Calculated properties

| crystal | system | functional | remark | result |
|---|---|---|---|---|
| one adsorbed Sn atom on an Pd(100) substrate | - | transition-state theory on RPBE with PBEsol's prefactor | the same calculation in r2SCAN+rVV10 missed its lab check on barriers; the slab's magnetism may be an artefact | jump rate per path along the easiest diffusion direction at 25 °C 0.12 s⁻¹; jump rate per path along the easiest diffusion direction at 100 °C 58 s⁻¹; jump rate per path along the easiest diffusion direction at 250 °C 69000 s⁻¹; jump rate per path along the easiest diffusion direction at 400 °C 3.5e+06 s⁻¹ |
| zinc-blende InP | phosphorus vacancy defect complexed with a tin atom occupying an indium lattice site, charge +1, spin 1/2, about Cs symmetry, nucleus: In with 4 P at 2.55 to 2.57 Å, 7.22 Å from the atom with the most spin | PBEsol on HSE06 geometries | this charge is never the stable one | Voronoi spin population of the atom 0.008 electrons |
| MoF6(ads) → MoF5(ads) + F(ads) on MoSi2(112) (tetragonal, Si termination, Cl precoverage 6.5 nm⁻²) | 1.24 nm² cell | r2SCAN+rVV10//rev-vdW-DF2 | the same calculation in rev-vdW-DF2 missed its lab check on clean surfaces' barriers; the surface itself rearranges; the layer rearranges into a higher form than its reference, and a lower one may exist; may include a further rebuilding of the surface | Ea from the adsorbed reactant 0.21 eV |
| SiO2(101) (α-cristobalite, 4.9 Cl/nm²) | etch step (*O)3SiCl + HF(g) + HF(g) → (*O)2SiClF + *OH + HF(g) (HF breaking the Si-O back bond, with a second HF as the proton's relay), 1.63 nm² cell | HSE06-D3(BJ)//r2SCAN+rVV10 with a ωB97M-V cluster correction | not checked against measurements | co-adsorption energy of the two reactant molecules (negative if bound) -0.53 eV; E(separated products) − E(separated reactants) 0.61 eV; ΔE (separated reactants → adsorbed products) 0.43 eV |